Computed values

| Crystal | Space group | System | Theory | Remark | Electron affinity (EA) [eV] |
|---|---|---|---|---|---|
| PtTiSe₂Te₂ | Cm, no. 8 | freestanding sheet, 3 layers | r2SCAN+D3(BJ) | doubtful | 4.77 |
| bismuth tellurium chloride (BiTeCl) | P6₃mc, no. 186 | freestanding sheet, 3 layers | PBE+D3(BJ) | doubtful | 6.58 |
| ZrSSe | R3m, no. 160 | freestanding sheet, 3 layers | DFT-LDA | doubtful | 5.88 |
| 1T-hafnium(IV) sulfide | - | freestanding sheet, 1 layer | DFT (PBEsol) | - | 5.32 |
| ZrTiO4 | C2 | (100) surface, 7.3 Å film | DFT (PBEsol) | - | 4.49 |
| β-Ge3N4 | P63/m | (0001) surface, 6.1 Å film | DFT-LDA | - | 5.31 |
| ScSbSe2Te | R3m | sheet, 1 layer | DFT (r2SCAN) | doubtful | 5.09 |
| alpha-plumbous fluoride | Pnma, no. 62 | (010) facet, 3.9 Å film | PBE0@PBE | - | 1.60 |